First-principles data

Q: What does r2SCAN give for a Ga atom (neighbours O at 1.82, 1.91 and 1.95 Å; H at 1.57 Å; nearest metal Zn at 2.97 Å; 1.57 Å from the defect) at an O vacancy holding one H (charge -1; as H on metal; the missing O was bonded to 1 In, 1 Ga and 1 Zn; nearest metals Zn at 1.8 Å, In at 1.8 Å, In at 2.8 Å, In at 2.9 Å and Ga at 3.1 Å) in amorphous In-Ga-Zn oxide (In:Ga:Zn = 4:2:3) (remark: not checked against measurements; a learned potential made the glass; metals trap two of the electrons, and in HSE06 such forms are almost never as stable as charge +1; without the cell's charged background, about 0.2 eV higher per unit of positive charge; with the core hole its sign may differ)?
A: The Ga 1s binding energy shift without final-state effects, relative to the Ga average in the defect-free film is 0.27 eV and the initial-state chemical shift of the Ga 1s XPS binding energy from the same atom's defect-free value is 0.23 eV.

Task: estimate the r2SCAN result for a Ga atom (bonded to 4 O; 3.78 Å from the defect) at interstitial H (charge -1; as H on metal; nearest metals Ga at 1.7 Å, In at 2.0 Å, In at 2.7 Å, Ga at 3.1 Å and Ga at 3.1 Å) in InGaZnO$_{4}$ (amorphous, quench rate = 270 K/ps) (remark: not checked against measurements; a learned potential made the glass; usually not the lowest form at this charge; without the cell's charged background, about 0.2 eV higher per unit of positive charge; with the core hole its sign may differ).
Answer: Ga 1s binding energy shift without final-state effects, relative to the Ga average in the defect-free film -0.02 eV and initial-state chemical shift of the Ga 1s XPS binding energy from the same atom's defect-free value -0.33 eV

Q: What does r2SCAN give for a Ga atom (bonded to 4 O; 3.48 Å from the defect) at an O vacancy holding one H (charge -1; as H on metal; the missing O was bonded to 3 In; nearest metals In at 1.7 Å, In at 1.9 Å, In at 2.4 Å, Ga at 3.4 Å and In at 3.4 Å) in amorphous In-Ga oxide (In:Ga = 1:1) (remark: not checked against measurements; a learned potential made the glass; metals trap two of the electrons, and in HSE06 such forms are almost never as stable as charge +1; without the cell's charged background, about 0.2 eV higher per unit of positive charge; with the core hole its sign may differ)?
A: The Ga 1s binding energy shift without final-state effects, relative to the Ga average in the defect-free film is -0.18 eV and the initial-state chemical shift of the Ga 1s XPS binding energy from the same atom's defect-free value is 0.00 eV.

Q: What does r2SCAN give for a Ga atom (bonded to 4 O; 2.57 Å from the defect) at an O vacancy (charge +2; the missing O was bonded to 2 In and 2 Ga; nearest metals In at 2.2 Å, In at 2.5 Å, Ga at 2.5 Å, Ga at 2.6 Å and In at 3.0 Å) in non-crystalline In–Ga–Zn oxide with [In]:[Ga]:[Zn] = 2:1:1 (remark: not checked against measurements; a learned potential made the glass; includes a lasting rearrangement of the glass; without the cell's charged background, about 0.2 eV higher per unit of positive charge; with the core hole its sign may differ)?
A: The Ga 1s binding energy shift without final-state effects, relative to the Ga average in the defect-free film is 0.38 eV and the initial-state chemical shift of the Ga 1s XPS binding energy from the same atom's defect-free value is 0.48 eV.

Q: What does r2SCAN give for a Ga atom (bonded to 4 O; 3.46 Å from the defect) at an O vacancy (charge +2; the missing O was bonded to 1 In, 1 Ga and 1 Zn; nearest metals In at 2.8 Å, Zn at 2.9 Å, Ga at 3.1 Å, In at 3.3 Å and Ga at 3.5 Å) in non-crystalline In–Ga–Zn oxide with [In]:[Ga]:[Zn] = 2:3:1 (remark: not checked against measurements; a learned potential made the glass; includes a lasting rearrangement of the glass; without the cell's charged background, about 0.2 eV higher per unit of positive charge; with the core hole its sign may differ)?
A: The Ga 1s binding energy shift without final-state effects, relative to the Ga average in the defect-free film is -0.40 eV and the initial-state chemical shift of the Ga 1s XPS binding energy from the same atom's defect-free value is 0.16 eV.

Q: What does r2SCAN give for a Ga atom (bonded to 4 O; 2.70 Å from the defect) at an O vacancy holding two H (charge 0; as two H on metals; the missing O was bonded to 2 Ga and 2 Zn; nearest metals Ga at 1.9 Å, Zn at 2.3 Å, Zn at 2.7 Å, Zn at 3.0 Å and Ga at 3.0 Å) in amorphous Ga-Zn oxide (Ga:Zn = 1:1) (remark: not checked against measurements; a learned potential made the glass; with the core hole its sign may differ)?
A: The Ga 1s binding energy shift without final-state effects, relative to the Ga average in the defect-free film is 0.25 eV and the initial-state chemical shift of the Ga 1s XPS binding energy from the same atom's defect-free value is 0.12 eV.

Q: What does r2SCAN give for a Ga atom (neighbours O at 1.83, 1.89, 2.01 and 2.16 Å; H at 1.58 Å; nearest metal In at 2.90 Å; 1.58 Å from the defect) at an O vacancy holding one H (charge +1; as H on metal; the missing O was bonded to 1 Ga and 3 Zn; nearest metals Ga at 1.7 Å, Zn at 1.9 Å, Zn at 2.5 Å, Zn at 2.6 Å and Zn at 3.2 Å) in non-crystalline In–Ga–Zn oxide with [In]:[Ga]:[Zn] = 1:1:4 (remark: not checked against measurements; a learned potential made the glass; includes a lasting rearrangement of the glass; without the cell's charged background, about 0.2 eV higher per unit of positive charge; with the core hole its sign may differ)?
A: The Ga 1s binding energy shift without final-state effects, relative to the Ga average in the defect-free film is 0.46 eV and the initial-state chemical shift of the Ga 1s XPS binding energy from the same atom's defect-free value is 0.19 eV.

Q: What does r2SCAN give for a Ga atom (bonded to 4 O; 2.64 Å from the defect) at interstitial H (charge -1; as a hydroxyl; nearest metals Zn at 2.3 Å, In at 2.5 Å, Ga at 2.6 Å, In at 2.8 Å and In at 3.4 Å) in non-crystalline In–Ga–Zn oxide with [In]:[Ga]:[Zn] = 3:2:1 (remark: not checked against measurements; a learned potential made the glass; it may ionize in a larger cell; metals trap two of the electrons, and in HSE06 such forms are almost never as stable as charge +1; without the cell's charged background, about 0.2 eV higher per unit of positive charge; with the core hole its sign may differ)?
A: The Ga 1s binding energy shift without final-state effects, relative to the Ga average in the defect-free film is -0.38 eV and the initial-state chemical shift of the Ga 1s XPS binding energy from the same atom's defect-free value is 0.27 eV.

Q: What does r2SCAN give for a Ga atom (bonded to 5 O; 3.54 Å from the defect) at an O vacancy holding one H (charge -1; as H on metal; the missing O was bonded to 2 Ga and 1 Zn; nearest metals Ga at 1.3 Å, Ga at 2.0 Å, Zn at 2.1 Å, Ga at 3.1 Å and Ga at 3.3 Å) in amorphous Ga-Zn oxide (Ga:Zn = 2:1) (remark: not checked against measurements; a learned potential made the glass; metals trap two of the electrons, and in HSE06 such forms are almost never as stable as charge +1; without the cell's charged background, about 0.2 eV higher per unit of positive charge; with the core hole its sign may differ)?
A: The Ga 1s binding energy shift without final-state effects, relative to the Ga average in the defect-free film is 0.00 eV and the initial-state chemical shift of the Ga 1s XPS binding energy from the same atom's defect-free value is -0.08 eV.

Task: estimate the r2SCAN result for a Ga atom (bonded to 4 O; 3.94 Å from the defect) at interstitial H (charge -1; as H on metal; nearest metals Zn at 1.7 Å, In at 2.0 Å, In at 2.6 Å, Zn at 3.0 Å and Ga at 3.1 Å) in non-crystalline In–Ga–Zn oxide with [In]:[Ga]:[Zn] = 1:2:1 (remark: not checked against measurements; a learned potential made the glass; usually not the lowest form at this charge; without the cell's charged background, about 0.2 eV higher per unit of positive charge; with the core hole its sign may differ).
Answer: Ga 1s binding energy shift without final-state effects, relative to the Ga average in the defect-free film -0.16 eV and initial-state chemical shift of the Ga 1s XPS binding energy from the same atom's defect-free value -0.06 eV

Q: What does r2SCAN give for a Ga atom (neighbours O at 1.86, 1.86, 1.87 and 1.98 Å; H at 1.81 Å; nearest metal In at 2.97 Å; 1.81 Å from the defect) at interstitial H (charge -1; as H on metal; nearest metals Ga at 1.8 Å, In at 1.9 Å, In at 2.7 Å, Ga at 2.9 Å and Ga at 3.4 Å) in amorphous oxide of In and Ga in the atomic ratio 1:2 (remark: not checked against measurements; a learned potential made the glass; usually not the lowest form at this charge; without the cell's charged background, about 0.2 eV higher per unit of positive charge; with the core hole its sign may differ)?
A: The Ga 1s binding energy shift without final-state effects, relative to the Ga average in the defect-free film is -0.42 eV and the initial-state chemical shift of the Ga 1s XPS binding energy from the same atom's defect-free value is -0.13 eV.

Task: estimate the r2SCAN result for a Ga atom (bonded to 5 O; 3.80 Å from the defect) at an O vacancy (charge 0; the missing O was bonded to 1 In, 1 Ga and 2 Zn; nearest metals In at 1.4 Å, Zn at 1.8 Å, Zn at 2.6 Å, Ga at 3.0 Å and Ga at 3.6 Å) in amorphous In-Ga-Zn oxide (In:Ga:Zn = 3:1:2) (remark: not checked against measurements; a learned potential made the glass; with the core hole its sign may differ).
Answer: Ga 1s binding energy shift without final-state effects, relative to the Ga average in the defect-free film -0.05 eV and initial-state chemical shift of the Ga 1s XPS binding energy from the same atom's defect-free value -0.24 eV

Task: estimate the r2SCAN result for a Ga atom (with a share of the trapped electrons; neighbours O at 1.92, 2.07 and 2.16 Å; H at 1.70 Å; nearest metal Ga at 2.54 Å; 1.17 Å from the defect) at an O vacancy holding one H (charge -1; as H on metal; the missing O was bonded to 2 Ga and 1 Zn; nearest metals Ga at 1.2 Å, Ga at 1.8 Å, Zn at 2.5 Å, Ga at 3.3 Å and Ga at 3.3 Å) in amorphous oxide of Ga and Zn in the atomic ratio 5:1 (remark: not checked against measurements; a learned potential made the glass; metals trap two of the electrons, and in HSE06 such forms are almost never as stable as charge +1; without the cell's charged background, about 0.2 eV higher per unit of positive charge; with the core hole its sign may differ).
Answer: Ga 1s binding energy shift without final-state effects, relative to the Ga average in the defect-free film 0.00 eV and initial-state chemical shift of the Ga 1s XPS binding energy from the same atom's defect-free value -0.13 eV

Q: What does r2SCAN give for a Ga atom (bonded to 4 O; 3.49 Å from the defect) at an O vacancy (charge +2; the missing O was bonded to 1 Ga and 2 Zn; nearest metals Zn at 2.4 Å, Zn at 2.5 Å, Ga at 2.7 Å, In at 2.9 Å and Ga at 3.4 Å) in non-crystalline In–Ga–Zn oxide with [In]:[Ga]:[Zn] = 5:1:3 (remark: not checked against measurements; a learned potential made the glass; without the cell's charged background, about 0.2 eV higher per unit of positive charge; with the core hole its sign may differ)?
A: The Ga 1s binding energy shift without final-state effects, relative to the Ga average in the defect-free film is 0.17 eV and the initial-state chemical shift of the Ga 1s XPS binding energy from the same atom's defect-free value is 0.36 eV.

Q: What does r2SCAN give for a Ga atom (bonded to 4 O; to 5 O without the defect; 1.70 Å from the defect) at an O vacancy (charge 0; the missing O was bonded to 2 In and 2 Ga; nearest metals Ga at 1.5 Å, Ga at 1.7 Å, In at 2.3 Å, In at 2.4 Å and Ga at 3.4 Å) in non-crystalline In–Ga–Zn oxide with [In]:[Ga]:[Zn] = 4:1:1 (remark: not checked against measurements; a learned potential made the glass; the structure isn't a minimum in HSE06; with the core hole its sign may differ)?
A: The Ga 1s binding energy shift without final-state effects, relative to the Ga average in the defect-free film is 0.31 eV and the initial-state chemical shift of the Ga 1s XPS binding energy from the same atom's defect-free value is 0.34 eV.

Task: estimate the r2SCAN result for a Ga atom (bonded to 5 O; 2.67 Å from the defect) at interstitial H (charge -1; as a hydroxyl; nearest metals Ga at 2.7 Å, Zn at 2.7 Å, In at 2.9 Å, In at 2.9 Å and In at 3.1 Å) in non-crystalline In–Ga–Zn oxide with [In]:[Ga]:[Zn] = 2:2:1 (remark: not checked against measurements; a learned potential made the glass; metals trap two of the electrons, and in HSE06 such forms are almost never as stable as charge +1; without the cell's charged background, about 0.2 eV higher per unit of positive charge; with the core hole its sign may differ).
Answer: Ga 1s binding energy shift without final-state effects, relative to the Ga average in the defect-free film 0.04 eV and initial-state chemical shift of the Ga 1s XPS binding energy from the same atom's defect-free value 0.05 eV

Task: estimate the r2SCAN result for a Ga atom (bonded to 4 O; 3.40 Å from the defect) at an O vacancy (charge +2; the missing O was bonded to 1 In and 2 Ga; nearest metals Ga at 2.0 Å, In at 2.4 Å, Ga at 2.5 Å, Ga at 3.4 Å and Ga at 3.7 Å) in amorphous oxide of In and Ga in the atomic ratio 1:5 (remark: not checked against measurements; a learned potential made the glass; the structure isn't a minimum in HSE06; includes a lasting rearrangement of the glass; without the cell's charged background, about 0.2 eV higher per unit of positive charge; with the core hole its sign may differ).
Answer: Ga 1s binding energy shift without final-state effects, relative to the Ga average in the defect-free film 0.23 eV and initial-state chemical shift of the Ga 1s XPS binding energy from the same atom's defect-free value 0.15 eV

Q: What does r2SCAN give for a Ga atom (bonded to 6 O; 3.57 Å from the defect) at interstitial H (charge -1; as a hydroxyl; nearest metals Ga at 2.5 Å, Ga at 2.5 Å, Ga at 2.6 Å, Ga at 2.7 Å and Ga at 2.7 Å) in amorphous Ga$_{2}$O$_{3}$ (a-Ga$_{2}$O$_{3}$) (remark: not checked against measurements; a learned potential made the glass; metals trap two of the electrons, and in HSE06 such forms are almost never as stable as charge +1; includes a lasting rearrangement of the glass; without the cell's charged background, about 0.2 eV higher per unit of positive charge; with the core hole its sign may differ)?
A: The Ga 1s binding energy shift without final-state effects, relative to the Ga average in the defect-free film is -0.01 eV and the initial-state chemical shift of the Ga 1s XPS binding energy from the same atom's defect-free value is 0.12 eV.

Q: What does r2SCAN give for a Ga atom (bonded to 5 O; 3.51 Å from the defect) at an O vacancy (charge +2; the missing O was bonded to 2 In and 1 Zn; nearest metals In at 2.2 Å, In at 2.5 Å, Zn at 2.7 Å, Ga at 3.4 Å and Ga at 3.5 Å) in non-crystalline In–Ga–Zn oxide with [In]:[Ga]:[Zn] = 1:3:2 (remark: not checked against measurements; a learned potential made the glass; includes a lasting rearrangement of the glass; without the cell's charged background, about 0.2 eV higher per unit of positive charge; with the core hole its sign may differ)?
A: The Ga 1s binding energy shift without final-state effects, relative to the Ga average in the defect-free film is 0.34 eV and the initial-state chemical shift of the Ga 1s XPS binding energy from the same atom's defect-free value is 0.45 eV.

Task: estimate the r2SCAN result for a Ga atom (with a share of the trapped electrons; neighbours O at 1.86, 1.89 and 1.90 Å; nearest metal In at 2.64 Å; 2.92 Å from the defect) at an O vacancy holding one H (charge -1; as H on metal; the missing O was bonded to 2 In and 1 Ga; nearest metals In at 1.8 Å, In at 2.2 Å, Ga at 2.9 Å, Ga at 3.2 Å and Ga at 3.2 Å) in amorphous oxide of In and Ga in the atomic ratio 2:1 (remark: not checked against measurements; a learned potential made the glass; it may ionize in a larger cell; metals trap two of the electrons, and in HSE06 such forms are almost never as stable as charge +1; without the cell's charged background, about 0.2 eV higher per unit of positive charge; with the core hole its sign may differ).
Answer: Ga 1s binding energy shift without final-state effects, relative to the Ga average in the defect-free film -0.12 eV and initial-state chemical shift of the Ga 1s XPS binding energy from the same atom's defect-free value 0.16 eV

Task: estimate the r2SCAN result for a Ga atom (bonded to 4 O; 3.74 Å from the defect) at an O vacancy (charge 0; the missing O was bonded to 2 In and 2 Zn; nearest metals Zn at 1.7 Å, In at 2.2 Å, In at 2.6 Å, Zn at 3.0 Å and Ga at 3.1 Å) in amorphous In-Ga-Zn oxide (In:Ga:Zn = 1:1:2) (remark: not checked against measurements; a learned potential made the glass; with the core hole its sign may differ).
Answer: Ga 1s binding energy shift without final-state effects, relative to the Ga average in the defect-free film -0.03 eV and initial-state chemical shift of the Ga 1s XPS binding energy from the same atom's defect-free value 0.14 eV